high-pressure clinoenstatite (MgSiO3) in C2/c; r²SCAN+rVV10; me* 0.42 m_0
InYSe2 in Cmme, no. 67; r²SCAN; calculated electronic band gap 0.00 eV
NbSnPtTe6 in R3, -2% biaxial strain in the (0001) plane; r²SCAN+rVV10; unit-cell parameter a 7.054 Å; cell length c 18.07 Å; ρ_calc 7.497 g cm⁻³; mean distance to the closest neighbouring atom 2.741 Å; distance from niobium to the closest atom in its first coordination shell 2.768 Å; distance from Nb to its farthest first-shell neighbor 2.792 Å
Ni2Cu4Al9 in P-3m1, no. 164, at 20 gigapascals; r²SCAN; unit-cell parameter a 3.918 Å; cell length c 14.14 Å; ρ_calc 5.427 g cm⁻³; mean distance to the closest neighbouring atom 2.331 Å; distance from nickel to the closest atom in its first coordination shell 2.317 Å; distance from Ni to its farthest first-shell neighbor 2.649 Å
NiAu2Cu5 in Pmmm, no. 47; MS2; DOS within ~0.2 eV of EF 0.383 states/eV per atom
M-EuTaO4; GAM (remark: doubtful: it includes the strain energy of another functional's geometry); formation energy from the elements -2.32 eV/atom
LaCoGeN in P4/nmm, no. 129; PBEsol+DMFT; largest persistent d-electron local moment in the paramagnet 0.168 μ_B; largest instantaneous d-shell magnetic moment 1.399 μ_B; quasiparticle mass enhancement 1/Z 1.286
3R-TaSe2 in R3m, at 4 GPa; rev-vdW-DF2; DOS within ~0.2 eV of EF 0.790 states/eV per atom; mean magnitude of the group velocity on the Fermi surface 2.820 10⁵ m/s
ZrPd8 in I4/mmm, no. 139; PET-OMat-S (machine-learned potential); mean atomic volume 15.8 A^3/atom
Lu3PbC in Pm-3m; r²SCAN; ρ_calc 11.42 g cm⁻³; mean distance to the closest neighbouring atom 2.580 Å; unit-cell parameter a 4.765 Å; mean distance between the lead site and the 12 closest atoms 3.369 Å
Mo4IrRhCo2 in P4/mmm; r²SCAN; mean atomic volume 13.7 A^3/atom
Cd2Mn2SeTe3 in P3m1, no. 156; rSCAN (remark: doubtful: it includes the strain energy of another functional's geometry); formation energy from the elements -0.60 eV/atom
C9H7As3 in P-1, no. 2; LDA; directionally averaged hole effective mass (harmonic mean) 1.672 m_0
Ru4Cu3Al3 in Cm, no. 8, +1.6% equibiaxial strain in (001); PET-OMat-S (machine-learned potential); mean atomic volume 13.4 A^3/atom
C5H10N2O7P2 in P-1, no. 2, at 6 gigapascals; rVV10; me* 3.38 m_0
NbMoRuCu in F-43m; PET-OMat-S (machine-learned potential); compression modulus 198 GPa